DFT results

compound & space group & system & theory & remark & result \\
\hline
CaSeO4 & I41/a & - & HSE06@PBE & - & calculated minimum direct band gap 5.656 eV \\
TiO2 & Pnma & - & GGA-PBEsol & doubtful & lattice parameter a 5.935 Å \\
TaNb3Co8 & R3m & +1.6% uniaxial strain along [0001], other dimensions held & GGA-PBE & - & average nearest-neighbour interatomic distance 2.508 Å; shortest Co–neighbor distance in the first coordination shell 2.364 Å; longest Co bond length in the first coordination shell 2.407 Å \\
ScSb2FeO6 & R3m & - & GGA-PBEsol & - & hole effective mass (harmonic mean over directions) 1.264 m0; maximum atom-resolved spin moment 3.956 μB \\
LaHfFe4Si4 & C2/m & - & r2SCAN+rVV10 & - & DOS near E_F (about ±0.2 eV) 0.689 states/eV per atom \\
SnBi & I-4m2 & - & GGA-PBEsol & without LO-TO splitting & maximum zone-center phonon frequency (no LO-TO splitting) 91 cm⁻¹ \\
MgAg2In & Fm-3m & - & GGA-PBEsol & without LO-TO splitting & maximum zone-center phonon frequency (no LO-TO splitting) 214 cm⁻¹ \\
HfSSe & P3m1 & under uniaxial strain of +1.5% in the [1-100] direction, other dimensions fixed & PBE+D3(BJ) & - & E(ε) − E(0) 1.985 meV/atom; tension-positive uniaxial stress 1.928 GPa \\
LiCdSn & P6_3/mmc & - & MACE-MPA-0 (machine-learned potential) & without LO-TO splitting & maximum zone-center phonon frequency (no LO-TO splitting) 229 cm⁻¹ \\
ordered Ta0.5Nb0.5N & Pmm2 & - & DFT-LDA & - & min. optical phonon freq. at Γ (imag. as negative) 212.7 cm⁻¹ \\
Ge3Br2I4 & P-3m1 & biaxially strained by +1% in the (0001) plane & rev-vdW-DF2 & - & lattice parameter a 4.212 Å; c-axis lattice parameter 20.01 Å; mass per unit volume 4.782 g/cm³; average nearest-neighbour interatomic distance 2.966 Å; shortest Ge–neighbor distance in the first coordination shell 2.873 Å; longest Ge bond length in the first coordination shell 3.014 Å \\
Ga2AlAs3 & Imm2 & under uniaxial strain of +1.6% in the [010] direction, other dimensions fixed & PBE+D3 & - & hole effective mass (harmonic mean over directions) 0.105 m0; E(ε) − E(0) 2.349 meV/atom; tension-positive uniaxial stress 1.992 GPa \\